Computed values

BaInGa2Ge in #5 was studied in r²SCAN+SOC, where its electronic density of states near the Fermi level (within about 0.4 eV) equals 0.312 states/eV per atom. Within r²SCAN-L, A15 Nb3Si in #223 is found to have an electronic density of states near the Fermi level (within about 0.4 eV) of 1.086 states/eV per atom. Within DFT-PBEsol, Nb2Te in #12 is found to have an electronic density of states near the Fermi level (within about 0.4 eV) of 0.620 states/eV per atom. Within DFT-HSE06, ordered Ba0.5Ca0.5RhGe in #99 is found to have an electronic density of states near the Fermi level (within about 0.4 eV) of 0.393 states/eV per atom. Within DFT-r2SCAN, Zn substituting for Pt in Ti3Rh2Pt2 in C2/m (1 in 8) is found to have an electronic density of states near the Fermi level (within about 0.4 eV) of 0.766 states/eV per atom. A neutral C vacancy in Ti5CN4 in I4/mmm (50-atom cell) was studied in DFT (LDA), where its electronic density of states near the Fermi level (within about 0.4 eV) equals 0.400 states/eV per atom. Mercury replacing silver in Ag3AsO4 in #218 (substituted fraction x = 1/12) was studied in DFT-r2SCAN, where its electronic density of states near the Fermi level (within about 0.4 eV) equals 0.065 states/eV per atom. Within r²SCAN+rVV10, a neutral nickel self-interstitial in Y2Ni4ZnAs3 in #115 (simulation box of 30 atoms) is found to have an electronic density of states near the Fermi level (within about 0.4 eV) of 0.491 states/eV per atom. P substituting for Cu in orthorhombic Cu2GeSe3 in Imm2 (1 in 10) was studied in vdW-DF-C09, where its electronic density of states near the Fermi level (within about 0.4 eV) equals 0.175 states/eV per atom. Hf4CuSi in P4/mcc was studied in LDA+U, where its electronic density of states near the Fermi level (within about 0.4 eV) equals 0.961 states/eV per atom. Phosphorus replacing bismuth in Y4GeBiSe2 in #10 (substituted fraction x = 1/4) was studied in r²SCAN+SOC, where its electronic density of states near the Fermi level (within about 0.4 eV) equals 0.258 states/eV per atom. Tantalum replacing niobium in Zr3NbC2N2 in #166 (substituted fraction x = 1/4) was studied in DFT-r2SCAN, where its electronic density of states near the Fermi level (within about 0.4 eV) equals 0.298 states/eV per atom. Sc2Pt3CuSi4 in #115 was studied in DFT (LDA), where its electronic density of states near the Fermi level (within about 0.4 eV) equals 0.455 states/eV per atom. Within SG4, a neutral interstitial hydrogen atom in Zr6AuBi2 in #157 (simulation box of 27 atoms) is found to have an electronic density of states near the Fermi level (within about 0.4 eV) of 0.703 states/eV per atom. NiAu2Sb6 in #162 was studied in rev-vdW-DF2, where its electronic density of states near the Fermi level (within about 0.4 eV) equals 0.448 states/eV per atom. A neutral interstitial argon atom in Sr2Ir2GaSi in #99 (simulation box of 24 atoms) was studied in DFT-r2SCAN, where its electronic density of states near the Fermi level (within about 0.4 eV) equals 0.435 states/eV per atom. Within HSE12s, rhenium replacing antimony in famatinite-type Cu3SbSe4 (substituted fraction x = 1/4) is found to have an electronic density of states near the Fermi level (within about 0.4 eV) of 0.172 states/eV per atom. Within DFT-PBEsol, YZrGe in #139 is found to have an electronic density of states near the Fermi level (within about 0.4 eV) of 0.993 states/eV per atom. A neutral zinc monovacancy (8-fold site) in Hf5Zn3 in #123 (simulation box of 32 atoms) was studied in DFT-PBEsol, where its electronic density of states near the Fermi level (within about 0.4 eV) equals 0.686 states/eV per atom. Selenium replacing tellurium in Nb5Te in #12 (substituted fraction x = 1/4) was studied in DFT-PBEsol, where its electronic density of states near the Fermi level (within about 0.4 eV) equals 0.805 states/eV per atom. Within DFT-HSE06, tantalum replacing zirconium in ordered Hf0.5Zr0.5Sb0.5As0.5 in #186 (substituted fraction x = 1/8) is found to have an electronic density of states near the Fermi level (within about 0.4 eV) of 0.231 states/eV per atom. Within DFT-PBEsol, cadmium replacing calcium in antiperovskite Ca3TlN (substituted fraction x = 1/24) (remark: doubtful) is found to have an electronic density of states near the Fermi level (within about 0.4 eV) of 0.659 states/eV per atom. Within DFT-HSE06, tin replacing indium in ZnIn2 in #225 (substituted fraction x = 1/16) (remark: doubtful) is found to have an electronic density of states near the Fermi level (within about 0.4 eV) of 0.284 states/eV per atom. A neutral tantalum monovacancy in TaWCr2 in #225 (simulation box of 32 atoms) was studied in BEEF-vdW, where its electronic density of states near the Fermi level (within about 0.4 eV) equals 0.871 states/eV per atom. A neutral molybdenum-on-zirconium antisite defect (site 1 of 2) in Zr2TaMoC4 in #1 (simulation box of 32 atoms) was studied in DFT-r2SCAN, where its electronic density of states near the Fermi level (within about 0.4 eV) equals 0.315 states/eV per atom. Ba2CaReO6 in #87 was studied in DFT-HSE06, where its electronic density of states near the Fermi level (within about 0.4 eV) equals 0.403 states/eV per atom. A neutral thorium self-interstitial in skutterudite ThPt4Ge12 (simulation box of 34 atoms) was studied in DFT-PBEsol, where its electronic density of states near the Fermi level (within about 0.4 eV) equals 0.363 states/eV per atom. Within DFT-HSE06, Cu4Pd2AuSn in #38 is found to have an electronic density of states near the Fermi level (within about 0.4 eV) of 0.281 states/eV per atom and a mixing energy relative to Cu6AuSn and Pd6AuSn in the P-6m2 structure of -93.86 meV/atom. Within r²SCAN+SOC, HfTe3Se in #40 is found to have an electronic density of states near the Fermi level (within about 0.4 eV) of 0.183 states/eV per atom and a mixing energy relative to HfTe4 and HfSe4 in the P4/mcc structure of 2.670 meV/atom. Within DFT-r2SCAN, copper replacing nickel in MnFePtNi in #44 (substituted fraction x = 1/8) is found to have an electronic density of states near the Fermi level (within about 0.4 eV) of 0.919 states/eV per atom, a spin polarization near EF of -3.17 %, a total spin magnetic moment of the cell of 0.510 μB and a maximum site-projected spin moment of 3.640 μB. Within DFT-HSE06, Nb substituting for Ti in Hf3TiAs4 in P3m1 (1 in 4) is found to have an electronic density of states near the Fermi level (within about 0.4 eV) of 0.274 states/eV per atom. Fluorine replacing oxygen in CuO in #131 (F doping level: 5%) was studied in DFT-HSE06, where its electronic density of states near the Fermi level (within about 0.4 eV) equals 0.384 states/eV per atom.